Simulation summary

r²SCAN with HSE06 band edges + a polaron self-interaction correction gives Gd_Hf in ZrHfO4 (space group P2_1, no. 4) (an ordered alloy, in the growth that favours it most, with chemical potentials relative to the elements of -7.92 eV for Gd and -9.21 eV for Hf) (remark: the guest's 4f shell is frozen; not checked against measurements) a formation energy E_f of the defect with charge 0 for a Fermi level at the top of the valence band of 1.89 eV.

r²SCAN with HSE06 band edges gives P_i in cubic Zn4SeS3 (space group P-43m, no. 215) (an ordered alloy, in the growth that favours it most, with chemical potentials relative to the elements of 0 eV for P) (remark: a lower state may be missing; not checked against measurements) a formation energy E_f of the defect with charge +2 for a Fermi level at the top of the valence band of 1.85 eV, a formation energy E_f of the defect with charge +1 for a Fermi level at the top of the valence band of 2.35 eV, a formation energy E_f of the defect with charge 0 for a Fermi level at the top of the valence band of 3.31 eV, a formation energy E_f of the defect with charge -1 for a Fermi level at the top of the valence band of 5.44 eV and a defect formation energy E^f for a mid-gap Fermi level of 3.31 eV.